According to DFT-LDA, Cd5Hg3S7Se [R3m] (+1.5% uniaxial strain along [0001]) has a ΔE vs. the undeformed cell of 1.101 meV/atom and a uniaxial stress σ (positive in tension) of 0.958 GPa.
According to GGA-PBE, cubic YRh3C [Pm-3m, #221] (+3% strain applied along the [111] axis) has a ΔE vs. the undeformed cell of 8.376 meV/atom and a uniaxial stress σ (positive in tension) of 6.163 GPa.
At the TPSS level, Ru3RhCo2Al6 [Cm] (-3.6% biaxial strain in the (001) plane) shows a ΔE vs. the undeformed cell of 50.78 meV/atom and a ⟨σ∥⟩ (tension positive) of -18.71 GPa.
According to MACE-MPA-0 (machine-learned potential), BaSrZrSnO6 [F-43m] (+1.6% biaxial strain in the (001) plane) has a ΔE vs. the undeformed cell of 6.820 meV/atom and a ⟨σ∥⟩ (tension positive) of 4.506 GPa.
At the Tersoff (force field) level, 4H-SiC [P63mc, #186] (ε_biax = -2.4% in the (0001) plane) shows a ΔE vs. the undeformed cell of 23.24 meV/atom and a ⟨σ∥⟩ (tension positive) of -15.59 GPa.
At the GGA-PBEsol level, orthorhombic HfGeO4 [Cmmm, #65] ([001]–[100] shear strain: +1.8%) shows a ΔE vs. the undeformed cell of 1.870 meV/atom and a shear stress component of 2.922 GPa.
At the PBE+D3(BJ) level, NbWMo2S8 [Pmm2] (-1% uniaxial strain along [100]) shows a ΔE vs. the undeformed cell of 1.275 meV/atom and a uniaxial stress σ (positive in tension) of -2.200 GPa.
At the MACE-MPA-0 (machine-learned potential) level, Fe2Co3Pt3 [P-4m2] (-2.4% uniaxial strain along [001]) shows a ΔE vs. the undeformed cell of 4.207 meV/atom and a uniaxial stress σ (positive in tension) of -4.136 GPa.
According to DFT-LDA, rhombohedral Sb4SeTe5 [R-3m, #166] (ε_biax = -1.5% in the (001) plane) has a ΔE vs. the undeformed cell of 3.555 meV/atom and a ⟨σ∥⟩ (tension positive) of -1.261 GPa.
At the r²SCAN level, InGaAl2AsSb3 [Pm] (+2% uniaxial strain along [010], other dimensions held) shows a ΔE vs. the undeformed cell of 3.473 meV/atom and a uniaxial stress σ (positive in tension) of 1.911 GPa.
At the GFN1-xTB (tight binding) level, rhombohedral ZrGeSi4N8 [R3m, #160] (ε_biax = +1% in the (11-20) plane) shows a ΔE vs. the undeformed cell of 2.715 meV/atom and a ⟨σ∥⟩ (tension positive) of 4.418 GPa.
At the GGA-PBE level, CdZn3S2Te2 [P-4m2] (-1.6% biaxial strain in the (001) plane) shows a ΔE vs. the undeformed cell of 3.091 meV/atom and a ⟨σ∥⟩ (tension positive) of -1.067 GPa.
According to MACE-MPA-0 (machine-learned potential), HfTi4N5 [Immm] (+2.4% shear strain between [010] and [001]) has a ΔE vs. the undeformed cell of 2.225 meV/atom and a shear stress component of 2.957 GPa.
At the PET-MAD-S 1.6 (machine-learned potential) level, hexagonal Ru3Rh [P-6m2, #187] (biaxially strained by -1.5% in the (0001) plane, cell otherwise fixed) shows a ΔE vs. the undeformed cell of 12.58 meV/atom and a ⟨σ∥⟩ (tension positive) of -10.32 GPa.
According to MEAM (force field), monoclinic Ti3Ni3Al2 [Pm, #6] (ε = +2% along [001], all other strain components zero) has a ΔE vs. the undeformed cell of 3.949 meV/atom and a uniaxial stress σ (positive in tension) of 4.448 GPa.
At the r²SCAN level, Fe3RhN [Pm-3m] (-0.8% biaxial strain in the (111) plane) (remark: doubtful) shows a ΔE vs. the undeformed cell of -1.687 meV/atom and a ⟨σ∥⟩ (tension positive) of 1.491 GPa.